SrZnOTe in Cmc21 by DFT (PBEsol) -> hole conductivity effective mass (directional harmonic mean) 0.331 m0, G_VRH 22.76 GPa, Hill-averaged Young's modulus 59.57 GPa, ν (Hill average) 0.309, longitudinal sound velocity v_l (polycrystalline) 3.927 km s⁻¹
In2AlGaO6 (indium aluminum gallium oxide) in Cm by r2SCAN+D3(BJ) (remark: doubtful) -> hole conductivity effective mass (directional harmonic mean) 1.577 m0
Pb2GeBr6 in P-31m by r2SCAN+rVV10 -> hole conductivity effective mass (directional harmonic mean) 0.949 m0
InAl2AsSb2 in Imm2 by TASK -> hole conductivity effective mass (directional harmonic mean) 0.222 m0
KAs2 (potassium arsenide) in C2/m by TM -> hole conductivity effective mass (directional harmonic mean) 0.528 m0
BaSr3S2H4 in Cm by r2SCAN meta-GGA -> hole conductivity effective mass (directional harmonic mean) 0.622 m0, G_VRH 26.23 GPa, Hill-averaged Young's modulus 64.82 GPa, formation energy referenced to the P-3m1 phases of Ba2SH2 and Sr2SH2 10.69 meV per atom, ν (Hill average) 0.236, longitudinal sound velocity v_l (polycrystalline) 4.669 km s⁻¹
zirconium diselenide in P63mc, free-standing 2D crystal, number of layers: 1 by TASK -> hole conductivity effective mass (directional harmonic mean) 0.227 m0
WMoSSe3 in P21/m, free-standing 2D crystal, layer count 4 by TM -> hole conductivity effective mass (directional harmonic mean) 1.015 m0
indium monoselenide, free-standing 2D crystal by DFT (PBEsol) -> hole conductivity effective mass (directional harmonic mean) 3.980 m0
cadmium iodide in P-3m1, free-standing 2D crystal, number of layers: 1 by r2SCAN+D3(BJ) -> hole conductivity effective mass (directional harmonic mean) 0.941 m0
Pb4SnS4Se in Cm by r2SCAN meta-GGA (remark: doubtful) -> hole conductivity effective mass (directional harmonic mean) 0.136 m0
Al3PAs2 in Imm2 by DFT (PBEsol) -> hole conductivity effective mass (directional harmonic mean) 0.270 m0, G_VRH 41.28 GPa, Hill-averaged Young's modulus 105.1 GPa, ν (Hill average) 0.273, estimated Vickers hardness (empirical correlation) 6.234 GPa
CoRh3As4P4 in P1 by r2SCAN meta-GGA -> hole conductivity effective mass (directional harmonic mean) 0.261 m0, median ħω of optical transitions 3.004 eV, formation energy referenced to the P21/c phases of RhAsP and CoAsP 15.32 meV per atom
KAuBr3 (potassium gold bromide) in C2/m by r2SCAN meta-GGA (remark: doubtful) -> hole conductivity effective mass (directional harmonic mean) 0.632 m0
BeCdSe2 (beryllium cadmium selenide) in Pmc21 by DFT (PBEsol) -> hole conductivity effective mass (directional harmonic mean) 0.360 m0, G_VRH 26.93 GPa, Hill-averaged Young's modulus 70.69 GPa, ν (Hill average) 0.312, longitudinal sound velocity v_l (polycrystalline) 4.314 km s⁻¹
In3GaTeSeS2 in Pm by DFT (PBEsol) -> hole conductivity effective mass (directional harmonic mean) 0.433 m0, G_VRH 19.54 GPa, Hill-averaged Young's modulus 47.92 GPa, ν (Hill average) 0.226, longitudinal sound velocity v_l (polycrystalline) 3.118 km s⁻¹, shear sound speed (polycrystalline) 1.854 km s⁻¹
ScBi4SbTe9 in Cm by r2SCAN+rVV10 -> hole conductivity effective mass (directional harmonic mean) 0.331 m0
Ba2Pb2Hf3ZrO12 in P-4m2 by MS1 (remark: doubtful) -> hole conductivity effective mass (directional harmonic mean) 1.601 m0
FrNaLiP (francium sodium lithium phosphide) in Pmn21 by DFT (PBEsol) -> hole conductivity effective mass (directional harmonic mean) 0.949 m0, G_VRH 8.16 GPa, Hill-averaged Young's modulus 21.30 GPa, maximum zone-centre vibrational frequency of the computational cell 318.6 cm^-1, formation energy referenced to the Pmmn phases of FrNa2P and FrLi2P 49.78 meV per atom, ν (Hill average) 0.306
Ag4TaVP2O12 in Cm by HLE16 -> hole conductivity effective mass (directional harmonic mean) 2.862 m0
Al4Se3SCl4 in P3m1 by rev-vdW-DF2 (remark: doubtful) -> hole conductivity effective mass (directional harmonic mean) 1.218 m0
Ca6SiGeO2 in Fm-3m by HSE06 hybrid DFT -> hole conductivity effective mass (directional harmonic mean) 0.097 m0
YCuOSe in P4/nmm by DFT (PBEsol) -> hole conductivity effective mass (directional harmonic mean) 0.526 m0, G_VRH 41.54 GPa, Hill-averaged Young's modulus 108.5 GPa, elastic constant C11 191.5 GPa, elastic constant C12 56.99 GPa
InSb3S6 in Cmc21, free-standing 2D crystal, number of layers: 1 by r2SCAN meta-GGA -> hole conductivity effective mass (directional harmonic mean) 1.321 m0
SnGe4S2Te3 in R3m by r2SCAN meta-GGA -> hole conductivity effective mass (directional harmonic mean) 0.396 m0
Mg2ZnCdSSe3 in Cm by DFT (PBEsol) -> hole conductivity effective mass (directional harmonic mean) 0.383 m0
sodium antimony disulfide in C2/m by LAK (remark: doubtful) -> hole conductivity effective mass (directional harmonic mean) 0.840 m0
RbCdInI4Br2 in C2 by MGGAC (remark: doubtful) -> hole conductivity effective mass (directional harmonic mean) 2.166 m0
Al2Se5 in C2/m, sheet, 4 layers by r2SCAN meta-GGA -> hole conductivity effective mass (directional harmonic mean) 0.697 m0
FrCdP (francium cadmium phosphide) in P4/nmm by r2SCAN+SOC -> hole conductivity effective mass (directional harmonic mean) 0.221 m0
ZnCd4Se2S3 in C2 by DFT (PBEsol) -> hole conductivity effective mass (directional harmonic mean) 0.234 m0, median ħω of optical transitions 5.157 eV, formation energy referenced to the I-4 phases of ZnCd4Se5 and ZnCd4S5 3.631 meV per atom
KAgF6 in R-3m by r2SCAN meta-GGA -> hole conductivity effective mass (directional harmonic mean) 4.055 m0